Simulation summary

crystal, functional, remark, result
KNdS2(10-14) grown on InGaAs2(100) [zincblende (110)], r²SCAN+rVV10, -, interfacial work of separation 0.57 J m-2; shortest interatomic distance across the interface 2.65 Å; interface dipole potential -1.22 eV
Fm-3m Na2O(110) on Pbam Bi2Al4O9(010), r²SCAN+rVV10, -, interfacial work of separation 0.77 J m-2; shortest interatomic distance across the interface 2.18 Å; interface dipole potential -1.01 eV
P63/mmc MoS2(0001) on R-3c Cr2O3(0001), r²SCAN+rVV10, -, interfacial work of separation 0.58 J m-2; shortest interatomic distance across the interface 2.52 Å; interface dipole potential 0.40 eV
AlP(110) grown on Lu2WO6(001), r²SCAN+rVV10, -, interfacial work of separation 2.05 J m-2; shortest interatomic distance across the interface 1.77 Å; interface dipole potential 1.24 eV
ferroelectric orthorhombic HfO2(210) grown on InF3(01-12), r²SCAN+rVV10, -, interfacial work of separation 1.48 J m-2; shortest interatomic distance across the interface 2.03 Å; interface dipole potential 0.06 eV
MnAs(10-10) grown on α-W(110), r²SCAN+rVV10, -, interfacial work of separation 3.17 J m-2; shortest interatomic distance across the interface 2.50 Å; contact potential difference Φ(MnAs) − Φ(W) -0.07 eV
MgH2(100) grown on AgAlTe2(110), r²SCAN+rVV10, -, interfacial work of separation 0.57 J m-2; shortest interatomic distance across the interface 1.69 Å; interface dipole potential -0.73 eV
P-31m Ta2N(0001) on P21/c La2SiO5(010), r²SCAN+rVV10, this method failed a lab check: work of separation, interfacial work of separation 1.55 J m-2